| Compound | Symmetry | Functional | Remark | Result |
|---|---|---|---|---|
| Ge2BiSbTe5 | Cm | MACE-MPA-0 (machine-learned potential) | - | min. optical phonon freq. at Γ (imag. as negative) -79.90 cm⁻¹ |
| TaFeIr2 | I-4m2 | HSE12s | not the ground state | calculated VBM–CBM gap 0.00 eV |